First-principles data

compound  system  functional  remark  dissociation energy at 0 K [eV]
gas-phase dissociation Ga(iPr)3⁺ → Ga(iPr)2 + iPr⁺  -  ωB97M-V//ωB97X-D3(BJ)  not checked against measurements  2.54
the gas-phase dissociation Hf(NEtMe)3⁻ → Hf(NEtMe)2⁻ + NEtMe  -  ωB97M-V//ωB97X-D3(BJ)  not checked against measurements; more diffuse functions might bind the anion more  3.82
the gas-phase dissociation CFBr2I⁻ → CFBrI + Br⁻  -  ωB97M-V//ωB97X-D3(BJ)  not checked against measurements  0.90
gas-phase dissociation BCl3(PMe3)⁻ (in loosely held pieces) → BCl2(PMe3)⁻ + Cl  -  ωB97M-V//ωB97X-D3(BJ)  not checked against measurements; the ion is at best metastable; a dipole-bound anion wouldn't show in this basis  3.94
gas-phase dissociation SiMe(NMe2)2⁺ → SiMe(NMe2) + NMe2⁺  -  ωB97M-V//ωB97X-D3(BJ)  not checked against measurements; a ground state's spin is unsure; the ion is taken intact, though it has a lower isomer  5.92
anion dissociation (ZrCl(OH)3⁻ → Zr(OH)3⁻ + Cl, gas phase)  -  ωB97M-V//ωB97X-D3(BJ)  not checked against measurements; the ion is at best metastable; a dipole-bound anion wouldn't show in this basis  4.90
the gas-phase dissociation SiH3(NEt2)⁺ → SiH2(NEt2)⁺ + H  -  ωB97M-V//ωB97X-D3(BJ)  not checked against measurements  1.98
gas-phase dissociation NHiPr⁺ (rearranged) → (CH3)2CNH⁺ + H  parent molecule: isopropylaminyl radical  ωB97M-V//ωB97X-D3(BJ)  not checked against measurements  5.22
gas-phase dissociation Co(CO)2(NO)(CNMe)⁺ → Co(CO)(NO)(CNMe) + CO⁺  CNMe: methyl isocyanide  ωB97M-V//ωB97X-D3(BJ)  not checked against measurements; spin-contaminated  8.66
the gas-phase dissociation AlH(OtBu)⁻ → AlH⁻ + OtBu  -  ωB97M-V//ωB97X-D3(BJ)  not checked against measurements  4.49
anion dissociation (RuH2F⁻ → RuHF⁻ + H, gas phase)  -  ωB97M-V//ωB97X-D3(BJ)  not checked against measurements  2.55
the gas-phase dissociation SiH3Ph⁺ → SiH3⁺ + Ph  -  ωB97M-V//ωB97X-D3(BJ)  not checked against measurements  3.21